Q: What does WC give for NbCo4Ni (F-43m)?
A: The electronic density of states near the Fermi level (within about 0.4 eV) is 1.454 states/eV per atom, the spin polarisation of the electronic states near the Fermi level is -57.56 % and the maximum local spin moment is 1.125 μB.

Q: What does r2SCAN give for Si substituting for Al (site 1 of 3) in Ag5Al3 (R3m) (1 in 12) (remark: doubtful)?
A: The electronic density of states near the Fermi level (within about 0.4 eV) is 0.254 states/eV per atom.

Q: What does HISS give for the point defect N_As^0 (site 2 of 2) in GaAl2N2As (P3m1) (simulation box of 48 atoms)?
A: The electronic density of states near the Fermi level (within about 0.4 eV) is 0.045 states/eV per atom.

Q: What does mBEEF give for the point defect Ni_Al^0 in UNi4Al (F-43m) (simulation box of 24 atoms)?
A: The electronic density of states near the Fermi level (within about 0.4 eV) is 1.414 states/eV per atom.

Q: What does MS-B86bl give for the point defect V_Si^0 (10-fold site) in TiTaNi2Si2 (Amm2) (simulation box of 24 atoms)?
A: The electronic density of states near the Fermi level (within about 0.4 eV) is 0.630 states/eV per atom.

Q: What does BEEF-vdW give for the point defect V_Al^0 in Mg4Au5Al (P4/mmm) (simulation box of 40 atoms)?
A: The electronic density of states near the Fermi level (within about 0.4 eV) is 0.271 states/eV per atom.

Task: estimate the mBEEF result for MgFe3O4 (Pm-3m).
Answer: electronic density of states near the Fermi level (within about 0.4 eV) 0.594 states/eV per atom, spin polarisation of the electronic states near the Fermi level -99.94 %, maximum local spin moment 3.676 μB and enthalpy of mixing ΔH_mix from the Fm-3m end members FeO and MgO 34.95 meV/atom

Task: estimate the r2SCAN result for the point defect Cd_Pt in L12 PtCu3 (1 in every 8 substituted) (remark: doubtful).
Answer: electronic density of states near the Fermi level (within about 0.4 eV) 0.322 states/eV per atom